Simulation summary

RuPtNi4Si6 in Pmm2
functional: OFR2
density of states within about 0.4 eV of the Fermi level: 0.248 states/eV per atom

MoMnAs in P4̄3m, #215, +0.75% uniaxial strain along [110]
functional: r²SCAN
density of states within about 0.4 eV of the Fermi level: 0.400 states/eV per atom
energy relative to the unstrained cell: 0.521 meV/atom
uniaxial stress, positive in tension: 1.454 GPa